Formula	Case	Functional	Remark	Electron injection barrier shift (positive = EWF increase) [eV]
Nb replacing Hf in the TiN(001) / a-HfO2 / TiN(001) stack with 5.2 O atoms per nm² in excess	2.6 Å from the outermost atomic plane of the electrode at interface 1, coordinated by 1 N and 7 O, 8.6×10¹³ cm⁻²	LAK	one site in one model; only its sign was checked against measurements	-0.16